First-principles data

| Crystal | Case | Theory | Remark | Average length of the bonds to zirconium [angstrom] | Minimum bond length around Zr [angstrom] | Effective number of neighbours coordinating zirconium | Δr_max(Zr) from the ideal site [angstrom] | Δr_max(O) from the ideal site [angstrom] |
|---|---|---|---|---|---|---|---|---|
| perovskite SrZrO₃ supercell of 8 formula units with 1 Sr replaced by La and another 1 by Li | lowest in energy of the configurations tested, no applied stress, space group Pm | r²SCAN+rVV10 | not checked against measurements | 2.097 | 2.052 | 6 | 0.10 | 0.58 |